compound	symmetry	system	method	result
intermetallic LaIr2In2 (100) surface	I4/mmm	8.6 Å thick film	r²SCAN+SOC	work function 4.01 eV
lanthanum yttrium ruthenium silicide (LaYRu2Si2)	P4mm	Sr incorporated on the La sublattice (Sr_{La}), 12.5% Sr-doped	vdW-DF-cx	density of states within about 0.4 eV of the Fermi level 0.648 states/eV per atom
hafnium iridium silicide (Hf2IrSi2)	Immm	(100) face, 5.6 Å thick film	r²SCAN	mean distance to the nearest neighbour 2.510 Å; distance between the film's outermost nuclei 3.919 Å; shortest distance between two atoms 2.318 Å
intermetallic Mg6AuGa (100) surface	I4/mmm	12.3 Å thick film	AM05	density of states within about 0.2 eV of the Fermi level 0.354 states/eV per atom